Computed values

Q: What does DFT (r2SCAN) give for a (11̄1) slab of triclinic Br3 F13 Sr2 (P1̄)?
A: The surface energy is 0.1 J/m².